Simulation summary

## Cs₂SnPbCl₃Br₃ in Pm
LDA results
remark: doubtful: it includes the strain energy of another functional's geometry
energy of mixing from Cs2Pb2Cl3Br3 and Cs2Sn2Cl3Br3 in the Amm2 structure: -0.030 meV/atom